[GGA-PBEsol] boundary diffusion of B along the commensurate (coincidence) Rh(111)/3C-SiC(111) interface, Si termination, matched at 4:3 surface cells, rotated by 30°, SiC strained by 0.7% and 0.7% (remark: the same calculation in r2SCAN missed its lab check; an idealized interface): migration barrier of the interstitial B (along [-101]) = 1.63 eV, migration barrier of the interstitial B (along [1-21]) = 1.63 eV
[TASK on r2SCAN geometries] BAs (F-43m) with 3.12% of the B atoms replaced by Mg (1.1×10²¹ cm⁻³), periodic array of neutral dopants, at the undoped r2SCAN lattice, no spin-orbit coupling (remark: not checked against measurements): Fermi level below the valence band edge (undoped host with as many holes in rigid bands) = 0.440 eV, density of states at the Fermi level (undoped host with as many holes in rigid bands) = 4.2e+21 per eV per cm³